Pb2TiS6 in P-3m1 was studied in PBE+D3(BJ), where its formation enthalpy equals -0.46 eV per atom.